Computed values

[DFT (r2SCAN)] TiMnAgS4 (space group Imma), point defect In_{Ti}, sublattice concentration 1/4: density of states within about 0.4 eV of the Fermi energy = 0.310 states/eV per atom, net μ_spin per cell = 0.021 Bohr magnetons, maximum site-projected spin moment = 3.454 Bohr magnetons
[SCAN+rVV10] PtNb, (100) thin film, thickness ~9 Å, Ta replacing the outermost Nb atoms: calculated band gap E_g = 0.0 eV
[PET-OMAD-S (machine-learned potential)] CsMg2Zn2As3 (space group Pmmm), Li substituting for Zn, 1 in 8: substitutional energy = -0.4 eV
[DFT-PBEsol] SnFe2Sr3O9 (space group P-3), point defect V_{Sr}[0] (site 2 of 2), 45-atom cell, μ_i = μ_i(pure element): E_form = 7.3 eV
[r²SCAN+rVV10] hcp Ru (space group P6_3/mmc), point defect Au_{Ru}, sublattice concentration 1/36: substitutional energy = 1.2 eV
[DFT (r2SCAN)] Ni5Pt3 (space group P4/mmm), (110) surface plane, 5.6 Å thick film: calculated band gap E_g = 0.0 eV
[SevenNet-l3i5 (machine-learned potential)] AlCuF6 (space group R-3) (remark: without LO-TO splitting): maximum zone-center phonon frequency (no LO-TO splitting) = 571 cm^-1
[mBJ] MgCsH3 (space group R-3m), point defect Ca_{Mg} (site 1 of 2), 16.7% Ca-doped: calculated largest energy gap near the Fermi level = 4.333 eV, calculated energy separation between the highest filled and lowest empty states = 4.333 eV